Computed values

A Zn atom (bonded to 4 O at 1.94 to 2.14 Å) in amorphous In-Ga-Zn-O (In:Ga:Zn = 5:1:6) (pristine structure from quench run 3) was studied in LAK on r2SCAN geometries (remark: such values missed their lab check; a learned potential made the glass), where its quadrupole coupling C_Q of ⁶⁷Zn equals -25.1 MHz. a Si dangling bond (backed by three N) near the interface of Si3N4 on the polar faces of Al0.25Ga0.75N (5.1 Å into the amorphous Si3N4 from interface 2, the N face, (000-1), of Al0.25Ga0.75N against Si3N4) was studied in hybrid DFT (HSE06) (remark: one site in one model), where its net spin moment (charge state 0) equals 1 μB, its length of the Si atom's shortest bond, to N (charge state 0) equals 1.697 Å, its intrinsic atomic orbital (IAO) charge of the Si atom (charge state 0) equals 1.09 e and its largest Hirshfeld spin of one atom, on Si (charge state 0) equals 0.57 μB. the gas-phase dissociation RhMe(CO)4 → RhMe(CO)3 + CO was studied in PBE0-D3(BJ)//ωB97X-D3(BJ) (remark: not checked against measurements), where its bond dissociation energy at 0 K equals 0.64 eV. Within PBEsol on HSE06 geometries, the Cu_Si defect in sinoite (Si2N2O) (charge -1, spin 1, about C1 symmetry, nucleus: Cu with 1 O at 1.82 Å and 3 N at 1.87 to 1.91 Å, part of the defect and with the most spin) (remark: transition-metal guests' couplings missed their lab check; the orbital term is left out, and may be large) is found to have an axial ⁶³Cu hyperfine coupling b (A∥ = a + 2b) of -44.0 MHz. the reaction Al(CH3)F2* → AlF2* + CH3* on Al/Ni-terminated NiAl(110) was studied in optB88-vdW//rev-vdW-DF2 (remark: the same calculation in rev-vdW-DF2 missed its lab check), where its activation barrier from the adsorbed reactant equals 0.89 eV and its energy of the transition state relative to the gas-phase reactant equals -0.91 eV. An O atom (bonded to 3 In; 2.04 Å from the defect) at interstitial H (charge -1; as a hydroxyl; nearest metals In at 2.6 Å, In at 2.7 Å, In at 2.8 Å, In at 2.9 Å and In at 3.1 Å) in amorphous In-Ga mixed oxide with a molar In-to-Ga ratio of 3:1 was studied in DFT (r2SCAN) (remark: not checked against measurements; a learned potential made the glass; it may ionize in a larger cell; metals trap two of the electrons, and in HSE06 such forms are almost never as stable as charge +1; without the cell's charged background, about 0.2 eV higher per unit of positive charge; with the core hole its sign may differ), where its initial-state O 1s binding-energy shift (relative to its element's mean in the defect-free film) equals 0.09 eV and its initial-state O 1s binding-energy shift (relative to the same atom without the defect) equals 0.20 eV. Pt on Si's site in alpha-Si3N4 [P31c] (on the 6c site with 4 N neighbours at a mean 1.74 Å) was studied in r2SCAN with HSE06 band edges, where its zero phonon line (electron capture at charge 0) equals 3.46 eV, its relaxation energy (electron capture at charge 0) equals 0.76 eV, its mean phonon energy (electron capture at charge 0) equals 89 meV, its classical barrier to nonradiative capture (electron capture at charge 0) equals 2.43 eV and its emission width at 300 K (electron capture at charge 0) equals 0.63 eV. the reaction CH3C(C)CH* → CH3CC* + CH* on W(110) was studied in rev-vdW-DF2 (remark: this method missed its lab check), where its activation barrier from the adsorbed reactant equals 0.39 eV.